DFT results

* Sc4ZrO (space group C2/c, monoclinic), (010) surface: r²SCAN surface formation energy 1.43 J/m^2
* Hf2Ti2C3 (space group C2/m), (31-1) surface: r²SCAN surface formation energy 1.99 J/m^2
* Ac2AuO2 (space group I4/mmm, tetragonal), (105) surface: r²SCAN surface formation energy 0.68 J/m^2
* Ba2La2O5 (space group Pnma, orthorhombic), (101) surface: r²SCAN surface formation energy 0.73 J/m^2
* PbGeTe2 (space group Pm), (111) surface: r2SCAN+rVV10 surface formation energy 0.36 J/m^2
* Zr3VFe8 (space group R3m), (0001) surface: r²SCAN surface formation energy 2.36 J/m^2
* Au5Sn4Sb (space group R-3m, rhombohedral), (10-14) surface: r²SCAN surface formation energy 0.61 J/m^2
* ordered Ba0.5Sr0.5PbO3 (space group Pmn21, orthorhombic), (211) surface: r²SCAN surface formation energy 0.97 J/m^2
* ordered Mg0.75Zn0.25Te (space group I-42m, tetragonal), (103) surface: r2SCAN+rVV10 surface formation energy 0.55 J/m^2
* Ca5Ga6O14 (space group Cmc21, orthorhombic), (221) surface: r²SCAN surface formation energy 1.22 J/m^2
* Er5Ge3C (space group P63/mcm, hexagonal), (0001) surface: r²SCAN surface formation energy 1.08 J/m^2
* La2In3Sn3 (space group Pmmm, orthorhombic), (010) surface: r²SCAN surface formation energy 0.76 J/m^2
* Hf2Sn (space group Pnma, orthorhombic), (013) surface: r²SCAN surface formation energy 1.58 J/m^2
* calcite-type scandium borate, (10-17) surface: r²SCAN surface formation energy 1.21 J/m^2
* Zn2SiO4-III (space group Pnma), (210) surface: r2SCAN+rVV10 surface formation energy 0.97 J/m^2
* La3TiO (space group Pm-3m, cubic), (100) surface: r2SCAN+rVV10 surface formation energy 1.04 J/m^2